Computed values

Q: What does r2SCAN give for chalcopyrite magnesium silicon nitride (at 600 K)?
A: The median free path of the heat carriers is 43 nm, the median v$_g$ of heat-carrying phonons is 5.8 km/s and the median relaxation time τ of the heat carriers is 6.3 ps.

Q: What does r2SCAN give for AgZnGaS$_3$ in Cm (at 600 K)?
A: The median free path of the heat carriers is 31 nm, the median v$_g$ of heat-carrying phonons is 2.2 km/s and the median relaxation time τ of the heat carriers is 14 ps.

Q: What does r²SCAN+rVV10 give for Ba$_2$ScAlTe$_5$ in Cmc2$_1$ (at 600 K)?
A: The median free path of the heat carriers is 8.3 nm, the median v$_g$ of heat-carrying phonons is 1.5 km/s and the median relaxation time τ of the heat carriers is 5.2 ps.

Task: estimate the r²SCAN+rVV10 result for RbEu$_2$Br$_5$ in I4/mcm (at 300 K).
Answer: median free path of the heat carriers 8.3 nm, median v$_g$ of heat-carrying phonons 1.5 km/s and median relaxation time τ of the heat carriers 4.9 ps

Q: What does r²SCAN+U give for GaCrMoO$_6$ in P4$_2$nm (at 300 K)?
A: The median free path of the heat carriers is 34 nm, the median v$_g$ of heat-carrying phonons is 4.1 km/s and the median relaxation time τ of the heat carriers is 6.3 ps.

Q: What does r²SCAN+rVV10 give for AgSe$_2$O$_5$ in C2/c (at 300 K)?
A: The median free path of the heat carriers is 16 nm, the median v$_g$ of heat-carrying phonons is 1.7 km/s and the median relaxation time τ of the heat carriers is 8.5 ps.

Q: What does r2SCAN give for Hf$_3$O$_3$N$_2$ in Cm (at 600 K)?
A: The median free path of the heat carriers is 50 nm, the median v$_g$ of heat-carrying phonons is 2.8 km/s and the median relaxation time τ of the heat carriers is 15 ps.

Task: estimate the r²SCAN+U result for Sr$_6$ScCr(BO$_3$)$_6$ in R$\bar{3}$ (at 600 K).
Answer: median free path of the heat carriers 11 nm, median v$_g$ of heat-carrying phonons 3.2 km/s and median relaxation time τ of the heat carriers 3.3 ps

Q: What does r2SCAN give for Cr2S3 in P21/m (at 300 K)?
A: The median free path of the heat carriers is 65 nm, the median v$_g$ of heat-carrying phonons is 3.1 km/s and the median relaxation time τ of the heat carriers is 18 ps.

Task: estimate the r²SCAN+U result for FeRhF6 in R-3 (at 300 K).
Answer: median free path of the heat carriers 35 nm, median v$_g$ of heat-carrying phonons 3.5 km/s and median relaxation time τ of the heat carriers 9.6 ps

Q: What does r2SCAN give for AgMg(CO$_3$)$_2$ in P$\bar{1}$ (at 600 K)?
A: The median free path of the heat carriers is 9.7 nm, the median v$_g$ of heat-carrying phonons is 2.9 km/s and the median relaxation time τ of the heat carriers is 2.8 ps.

Task: estimate the r2SCAN result for Eu$_3$(BO$_3$)$_2$ in C2/c (at 300 K).
Answer: median free path of the heat carriers 29 nm, median v$_g$ of heat-carrying phonons 2.1 km/s and median relaxation time τ of the heat carriers 11 ps

Q: What does r²SCAN+U give for LiMnPO$_4$ (lithium manganese(II) phosphate) in Cmcm (at 600 K)?
A: The median free path of the heat carriers is 8.0 nm, the median v$_g$ of heat-carrying phonons is 3.4 km/s and the median relaxation time τ of the heat carriers is 2.1 ps.

Task: estimate the r2SCAN result for Sr$_3$AlN$_3$ in P6$_3$/m (at 600 K).
Answer: median free path of the heat carriers 22 nm, median v$_g$ of heat-carrying phonons 2.9 km/s and median relaxation time τ of the heat carriers 6.7 ps

Task: estimate the r2SCAN result for AgIn5O8 in F-43m (at 600 K).
Answer: median free path of the heat carriers 1.9 nm, median v$_g$ of heat-carrying phonons 2.0 km/s and median relaxation time τ of the heat carriers 1.2 ps

Q: What does r2SCAN give for CaMg$_2$Al$_2$N$_4$ in Cm (at 300 K)?
A: The median free path of the heat carriers is 38 nm, the median v$_g$ of heat-carrying phonons is 4.7 km/s and the median relaxation time τ of the heat carriers is 8.3 ps.

Task: estimate the r²SCAN+U result for Sr$_3$MnTiO$_7$ in I4mm (at 300 K).
Answer: median free path of the heat carriers 17 nm, median v$_g$ of heat-carrying phonons 3.8 km/s and median relaxation time τ of the heat carriers 4.9 ps

Task: estimate the r2SCAN result for Sm$_3$GaO$_6$ in Cmc2$_1$ (at 300 K).
Answer: median free path of the heat carriers 67 nm, median v$_g$ of heat-carrying phonons 2.7 km/s and median relaxation time τ of the heat carriers 19 ps

Q: What does r2SCAN give for Ba$_2$CuWO$_6$ in I4/mmm (at 300 K)?
A: The median free path of the heat carriers is 17 nm, the median v$_g$ of heat-carrying phonons is 2.6 km/s and the median relaxation time τ of the heat carriers is 6.6 ps.

Q: What does r2SCAN give for KSbO$_3$ (potassium metaantimonate) in Fd$\bar{3}$m (at 600 K)?
A: The median free path of the heat carriers is 3.4 nm, the median v$_g$ of heat-carrying phonons is 2.7 km/s and the median relaxation time τ of the heat carriers is 1.3 ps.

Task: estimate the r2SCAN result for AgSnO(AsO₄) in C2/c, no. 15 (300 K).
Answer: median free path of the heat carriers 5.8 nm, median v$_g$ of heat-carrying phonons 2.0 km/s and median relaxation time τ of the heat carriers 3.4 ps

Q: What does r2SCAN give for Sr$_2$CdUO$_6$ in P2$_1$/c (at 300 K)?
A: The median free path of the heat carriers is 20 nm, the median v$_g$ of heat-carrying phonons is 2.4 km/s and the median relaxation time τ of the heat carriers is 8.0 ps.

Q: What does r2SCAN give for YWN$_3$ in R3c (at 600 K)?
A: The median free path of the heat carriers is 16 nm, the median v$_g$ of heat-carrying phonons is 3.2 km/s and the median relaxation time τ of the heat carriers is 4.1 ps.

Task: estimate the r2SCAN result for Nb4AlC3 in P63/mmc (at 300 K).
Answer: median free path of the heat carriers 94 nm, median v$_g$ of heat-carrying phonons 2.5 km/s and median relaxation time τ of the heat carriers 36 ps